{"compound": "Al2IrRhCo2Mn2", "space_group": "P-4m2", "method": "r2SCAN", "imaginary dielectric function ε_2 (interband only) at 3 eV": 21, "imaginary dielectric function ε_2 (interband only) at 5 eV": 9.1}
{"compound": "Al2CuZr", "space_group": "R-3m", "method": "r2SCAN", "imaginary dielectric function ε_2 (interband only) at 0.5 eV": 42, "imaginary dielectric function ε_2 (interband only) at 0.75 eV": 35, "imaginary dielectric function ε_2 (interband only) at 1 eV": 33, "imaginary dielectric function ε_2 (interband only) at 1.25 eV": 32, "imaginary dielectric function ε_2 (interband only) at 1.5 eV": 29, "imaginary dielectric function ε_2 (interband only) at 2 eV": 23}
{"compound": "Ag4MgLa3", "space_group": "P4/mmm", "method": "r2SCAN", "imaginary dielectric function ε_2 (interband only) at 0.5 eV": 85, "imaginary dielectric function ε_2 (interband only) at 0.75 eV": 37, "imaginary dielectric function ε_2 (interband only) at 1 eV": 25, "imaginary dielectric function ε_2 (interband only) at 1.25 eV": 21, "imaginary dielectric function ε_2 (interband only) at 1.5 eV": 19, "imaginary dielectric function ε_2 (interband only) at 2 eV": 15}
{"compound": "Ho6Cu16Al7", "space_group": "Fm-3m", "method": "r2SCAN", "imaginary dielectric function ε_2 (interband only) at 3 eV": 9.9, "imaginary dielectric function ε_2 (interband only) at 5 eV": 7.2}
{"compound": "Mg6InSn", "space_group": "P4/mmm", "method": "r2SCAN", "imaginary dielectric function ε_2 (interband only) at 3 eV": 9.5, "imaginary dielectric function ε_2 (interband only) at 5 eV": 1.5}
{"compound": "Ga3Zr5Hf", "space_group": "P63/mcm", "method": "r2SCAN", "imaginary dielectric function ε_2 (interband only) at 3 eV": 19, "imaginary dielectric function ε_2 (interband only) at 5 eV": 9.9}
{"compound": "AuMg11Y", "space_group": "C2/m", "method": "r2SCAN", "imaginary dielectric function ε_2 (interband only) at 0.5 eV": 111, "imaginary dielectric function ε_2 (interband only) at 0.75 eV": 71, "imaginary dielectric function ε_2 (interband only) at 1 eV": 51, "imaginary dielectric function ε_2 (interband only) at 1.25 eV": 37, "imaginary dielectric function ε_2 (interband only) at 1.5 eV": 33, "imaginary dielectric function ε_2 (interband only) at 2 eV": 21}
{"compound": "Ni4Ti2ScGe4", "space_group": "Immm", "method": "r2SCAN", "imaginary dielectric function ε_2 (interband only) at 3 eV": 15, "imaginary dielectric function ε_2 (interband only) at 5 eV": 9.4}
{"compound": "AuPtCa2", "space_group": "P21/m", "method": "r2SCAN", "imaginary dielectric function ε_2 (interband only) at 3 eV": 13, "imaginary dielectric function ε_2 (interband only) at 5 eV": 4.6}
{"compound": "Pt12ScY3", "space_group": "P4/mmm", "method": "r2SCAN", "imaginary dielectric function ε_2 (interband only) at 0.5 eV": 18, "imaginary dielectric function ε_2 (interband only) at 0.75 eV": 17, "imaginary dielectric function ε_2 (interband only) at 1 eV": 14, "imaginary dielectric function ε_2 (interband only) at 1.25 eV": 23, "imaginary dielectric function ε_2 (interband only) at 1.5 eV": 18, "imaginary dielectric function ε_2 (interband only) at 2 eV": 24}
{"compound": "V5TiC3", "space_group": "C2/m", "method": "r2SCAN", "imaginary dielectric function ε_2 (interband only) at 3 eV": 14, "imaginary dielectric function ε_2 (interband only) at 5 eV": 8.9}
{"compound": "YPdIn2", "space_group": "Cmcm", "method": "r2SCAN", "imaginary dielectric function ε_2 (interband only) at 3 eV": 11, "imaginary dielectric function ε_2 (interband only) at 5 eV": 7.2}
{"compound": "ZnMg6Sb", "space_group": "Amm2", "method": "r2SCAN", "imaginary dielectric function ε_2 (interband only) at 0.5 eV": 97, "imaginary dielectric function ε_2 (interband only) at 0.75 eV": 82, "imaginary dielectric function ε_2 (interband only) at 1 eV": 93, "imaginary dielectric function ε_2 (interband only) at 1.25 eV": 64, "imaginary dielectric function ε_2 (interband only) at 1.5 eV": 46, "imaginary dielectric function ε_2 (interband only) at 2 eV": 32}
{"compound": "In2Rh3Mg", "space_group": "P4/mmm", "method": "r2SCAN", "imaginary dielectric function ε_2 (interband only) at 0.5 eV": 28, "imaginary dielectric function ε_2 (interband only) at 0.75 eV": 23, "imaginary dielectric function ε_2 (interband only) at 1 eV": 26, "imaginary dielectric function ε_2 (interband only) at 1.25 eV": 25, "imaginary dielectric function ε_2 (interband only) at 1.5 eV": 23, "imaginary dielectric function ε_2 (interband only) at 2 eV": 18}
{"compound": "Sn4Zn4Y3", "space_group": "Immm", "method": "r2SCAN", "imaginary dielectric function ε_2 (interband only) at 3 eV": 18, "imaginary dielectric function ε_2 (interband only) at 5 eV": 8.0}
{"compound": "Pb2Mg3Ba", "space_group": "C2/m", "method": "r2SCAN", "imaginary dielectric function ε_2 (interband only) at 3 eV": 17, "imaginary dielectric function ε_2 (interband only) at 5 eV": 3.4}